According to LDA, the hexagonal Sc$_{6}$RuGa$_{2}$ (10$\bar{1}$0) surface (space group P$\bar{6}$2m, no. 189) (19.8 Å thin film) (remark: doubtful: it includes the strain energy of another functional's geometry) has a surface energy of 1.50 J/m2. At the HSE level, the tetragonal BaSr$_{3}$Pd (100) surface (space group I4mm, no. 107) (9.1 Å thin film) (remark: doubtful: it includes the strain energy of another functional's geometry) shows a surface energy of 0.36 J/m2. According to PET-OMAD-S (machine-learned potential), the monoclinic SrLaCuSe$_{3}$ (010) surface (space group P2$_{1}$/m, no. 11) (6.2 Å thin film) has a surface energy of 0.72 J/m2. According to BEEF-vdW, the (110) surface of Ru2RhPt (space group P4mm) (5.7 Å film) has a surface energy of 2.53 J/m2.